Simulation summary

AuIrSe2 (space group R-3m)
functional: PBEsol
formation energy from the elements: -0.2 eV atom⁻¹

CuNiGe4 (space group R-3m)
functional: SevenNet-l3i5 (machine-learned potential)
formation energy from the elements: 0.0 eV atom⁻¹